SG4 predicts that AgGaP<sub>2</sub>Se<sub>6</sub> in No. 163 (-0.5% biaxial strain parallel to (0001)) has a calculated smallest direct gap of 0.687 eV. Measurements on unstrained AgGaP2Se6 (α, orthorhombic, Pbca) find a band gap of 2.6 eV.
TASK gives CaNb<sub>2</sub>S<sub>6</sub> in No. 12 (-1% [100] uniaxial strain) a calculated smallest direct gap of 1.562 eV.
hybrid DFT (HSE06) predicts that HgCd<sub>4</sub>S<sub>2</sub>Te<sub>3</sub> in No. 160 has a calculated smallest direct gap of 0.492 eV.
DD-PBE0 gives C<sub>22</sub>H<sub>32</sub>Te<sub>4</sub> in No. 2 a calculated smallest direct gap of 2.362 eV.
r2SCAN0 gives Pb<sub>2</sub>Cd<sub>6</sub>S<sub>7</sub>Se in No. 156 a calculated smallest direct gap of 2.770 eV and a median optical transition energy of 6.962 eV.
GW (G₀W₀@HSE06) predicts that Ag2BiSbO4 in C2 (on the lattice of K2BiSbO4) has a calculated smallest direct gap of 2.516 eV.
DFT (PBEsol) gives SrMgSn<sub>2</sub>O<sub>6</sub> in No. 146 (at the lattice parameters of MgCdSn<sub>2</sub>O<sub>6</sub>) a calculated smallest direct gap of 2.820 eV.
WC gives ordered Cd<sub>0.5</sub>Zn<sub>0.5</sub>Te in No. 160 (-3% biaxial strain parallel to (0001)) a calculated smallest direct gap of 0.658 eV.
rVV10 gives CO2 in Pnma a calculated smallest direct gap of 6.323 eV.
DD-r2SCANH predicts that C4H12F4O2Se2Sn2 in P-1 (at 1.5 GPa) has a calculated smallest direct gap of 6.360 eV.
TASK predicts that PbSnS<sub>2</sub> in No. 38 has a calculated smallest direct gap of 1.858 eV.
DFT (PBEsol) predicts that Mg<sub>2</sub>GeSn<sub>3</sub>O<sub>6</sub> in No. 8 has a calculated smallest direct gap of 1.635 eV.
r2SCAN+rVV10 gives face-centered cubic Ar (under 2 GPa pressure) a calculated smallest direct gap of 9.896 eV. When Ar (fcc, Fm-3m) at ambient pressure is measured, the band gap is 14.19 eV.
hybrid DFT (HSE06) predicts that Ca<sub>2</sub>Cu<sub>2</sub>PAs in No. 187 has a calculated smallest direct gap of 1.334 eV.
QSGW gives InPbIO<sub>6</sub> in No. 149 a calculated smallest direct gap of 4.874 eV.
TASK gives Mg2Cd2ZnS5 in Cm a calculated smallest direct gap of 3.748 eV.